| Formula | Space group | Case | Theory | Remark | Result |
|---|---|---|---|---|---|
| orthorhombic Si₂N₂O | No. 36 | sinoite-type, c < b < a setting, (100)[001] shear, all other stress components relaxed | r²SCAN | - | normal strain ε_n across the shear plane at γ = 21% -1.3 %; normal strain ε_n across the shear plane at γ = 24.5% -1.9 %; normal strain ε_n across the shear plane at γ = 28% -2.5 %; normal strain ε_n across the shear plane at γ = 31.5% -3.4 %; normal strain ε_n across the shear plane at γ = 32.4% -3.7 %; normal strain ε_n across the shear plane at γ = 33.2% -4.0 % |
| AuSn | P63/mmc | NiAs-type structure, in shear on (0001) along [2-1-10], other stresses relaxed | r²SCAN | past the first instability in r2SCAN | normal strain ε_n across the shear plane at γ = 17.5% 1.6 %; normal strain ε_n across the shear plane at γ = 21% 2.8 %; normal strain ε_n across the shear plane at γ = 22.4% 3.4 %; normal strain ε_n across the shear plane at γ = 24.5% 4.7 %; normal strain ε_n across the shear plane at γ = 28% 10.8 % |
| trigonal ZrS₂ | No. 164 | 1T, (0001)[21̄1̄0] shear, other stresses relaxed | r2SCAN+rVV10 | the indices depend on the axes' setting, which may be turned 180° about c from the usual one | normal strain ε_n across the shear plane at γ = 9.6% 1.4 %; normal strain ε_n across the shear plane at γ = 10.5% 1.6 %; normal strain ε_n across the shear plane at γ = 14% 2.2 % |
| cubic Ru | No. 225 | shear plane (110), shear direction [11̄0], remaining stresses zero | r²SCAN | past the first instability in r2SCAN | normal strain ε_n across the shear plane at γ = 29.8% -0.6 %; normal strain ε_n across the shear plane at γ = 31.5% -1.8 % |
| tetragonal SiO₂ | No. 92 | α-cristobalite, shear on (011) along [100], other stresses relaxed | r²SCAN | - | normal strain ε_n across the shear plane at γ = 21% -2.1 %; normal strain ε_n across the shear plane at γ = 24.5% -2.9 %; normal strain ε_n across the shear plane at γ = 28% -3.8 %; normal strain ε_n across the shear plane at γ = 31.5% -4.8 %; normal strain ε_n across the shear plane at γ = 35% -5.7 %; normal strain ε_n across the shear plane at γ = 38.5% -6.7 % |
| cubic SrF₂ | No. 225 | fluorite structure, (001)[100] shear, other stress components relaxed | r²SCAN | past the first instability in r2SCAN | normal strain ε_n across the shear plane at γ = 28% 2.6 %; normal strain ε_n across the shear plane at γ = 31.5% 3.7 %; normal strain ε_n across the shear plane at γ = 35% 4.9 %; normal strain ε_n across the shear plane at γ = 38.5% 6.3 %; normal strain ε_n across the shear plane at γ = 42% 7.5 %; normal strain ε_n across the shear plane at γ = 45.5% 8.9 % |
| cubic Ni | No. 225 | shear plane (001), shear direction [110], remaining stresses zero | GGA-PBEsol | - | normal strain ε_n across the shear plane at γ = 1.4% 0.1 %; normal strain ε_n across the shear plane at γ = 3.5% 0.3 %; normal strain ε_n across the shear plane at γ = 7% 1.1 %; normal strain ε_n across the shear plane at γ = 10.5% 2.3 %; normal strain ε_n across the shear plane at γ = 14% 3.7 % |
| Ge | No. 227 | ordered substitutional alloy with Sn occupying 1/8 of the Ge sites, electrically neutral P4̄3m cell of Ge₇Sn, shear loading along [112̄] on (111), fully relaxed apart from the imposed shear | r²SCAN | - | normal strain ε_n across the shear plane at γ = 1.4% 0.0 %; normal strain ε_n across the shear plane at γ = 3.5% 0.0 %; normal strain ε_n across the shear plane at γ = 7% 0.1 %; normal strain ε_n across the shear plane at γ = 10.5% 0.2 %; normal strain ε_n across the shear plane at γ = 14% 0.4 %; normal strain ε_n across the shear plane at γ = 17.5% 0.4 % |